{"formula": "HCl(ad) → Cl(ad) + H(ad) on IrSi(011) (Si termination, b < a < c)", "xc": "rev-vdW-DF2", "remark": "not checked against measurements", "reaction energy at infinite separation of the adsorbed species [eV]": -1.39}
{"formula": "amorphous SiO2 with 4.1 OH per nm²", "case": "reaction O-H* + Mo(C6H6)2 → O-Mo(C6H6)(C6H6·H)* at a full inhibitor layer of (dimethylamino)trimethylsilane (bound by SiMe3(NMe2) + H* → SiC3H9* + C2H7N; 2.8 per nm²), 1.45 nm² cell, gas at 10 Pa", "xc": "transition-state theory on rev-vdW-DF2//r²SCAN+rVV10", "remark": "not checked against measurements; a spectator ligand has slipped on or left its metal; a structure isn't fully relaxed; one patch of a glass that a learned potential made; the slab has a lower form; with estimated vibrations", "log10 of the gross forward rate per site in s⁻¹ at 250 °C, not corrected for the reverse reaction": -28.6}